First-principles data

Task: estimate the HSE06 result for a Si–Ti defect pair (Si_C–Ti_Si) in 4H-SiC (4H polytype, charge -1, spin 1/2, on the quasi-cubic site of C and the quasi-cubic site of Si, about Cs symmetry, nucleus: Ti with 4 C at 1.98 to 2.36 Å and 3 Si at 2.35 to 2.64 Å, part of the defect and with the most spin) (remark: transition-metal guests' couplings missed their lab check; the orbital term is left out, and may be large).
Answer: A_dip(⁴⁷Ti) (A∥ = A_iso + 2A_dip) 9.79 MHz